UPtIn (space group P-62m) (+3% biaxial strain in the (10-10) plane) was studied in SevenNet-l3i5 (machine-learned potential), where its strain energy equals 12.95 meV per atom and its direction-averaged in-plane stress σip (positive for tension) equals 3.051 GPa.

Within PET-MAD-S 1.6+D3(BJ) (machine-learned potential), silver tetrathioarsenate (space group Pmn21) (+2.25% shear strain between [100] and [010]) is found to have a strain energy of 0.373 meV per atom and a shear stress of 0.238 GPa.

Sn9Si2C (space group P3m1) (-2.4% uniaxial strain along [1-100]) was studied in PET-MAD-S 1.6 (machine-learned potential), where its strain energy equals 2.913 meV per atom and its σ (uniaxial, tension positive) equals -1.364 GPa.

full-Heusler MnCo2Ge (+3% biaxial strain in the (001) plane, other dimensions held) was studied in PET-OMat-S (machine-learned potential), where its strain energy equals 26.71 meV per atom and its direction-averaged in-plane stress σip (positive for tension) equals 11.53 GPa.

Within rev-vdW-DF2, GaAs5Se6Te3 (space group P3m1) (-1.5% biaxial strain in the (0001) plane) is found to have a strain energy of 3.484 meV per atom and a direction-averaged in-plane stress σip (positive for tension) of -1.528 GPa.

Within Stillinger-Weber (force field), Cd4Se3Te (space group Cm) (+1.2% biaxial strain in the (100) plane) is found to have a strain energy of 2.666 meV per atom and a direction-averaged in-plane stress σip (positive for tension) of 1.206 GPa.

Within r²SCAN+D3(BJ), C2H18CdN2O12S2 (space group P-1) (+0.8% biaxial strain in the (001) plane) is found to have a strain energy of 0.244 meV per atom and a direction-averaged in-plane stress σip (positive for tension) of 0.482 GPa.

Within PET-MAD-S 1.6 (machine-learned potential), NaLi3Au4Br8 (space group R-3m) (-1.2% biaxial strain in the (0001) plane) is found to have a strain energy of 0.596 meV per atom and a direction-averaged in-plane stress σip (positive for tension) of -0.292 GPa.

Within PET-OMat-S (machine-learned potential), Ca3Cu2O4Cl2 (space group I4/mmm) (+2% biaxial strain in the (100) plane) is found to have a strain energy of 3.839 meV per atom and a direction-averaged in-plane stress σip (positive for tension) of 2.020 GPa.

Within PET-OMAD-S (machine-learned potential), HfZr2Mg3 (space group I4/mmm) (-3% biaxial strain in the (110) plane, other dimensions held) is found to have a strain energy of 18.83 meV per atom and a direction-averaged in-plane stress σip (positive for tension) of -5.154 GPa.

Within r²SCAN+D3(BJ), SnGeSSe3 (space group P21/m) (+4.5% biaxial strain in the (100) plane) is found to have a strain energy of 40.00 meV per atom and a direction-averaged in-plane stress σip (positive for tension) of 5.559 GPa.

Within SevenNet-0 (machine-learned potential), scheelite-type barium tungsten oxide (+2% biaxial strain in the (100) plane, other dimensions held) is found to have a strain energy of 4.918 meV per atom and a direction-averaged in-plane stress σip (positive for tension) of 2.153 GPa.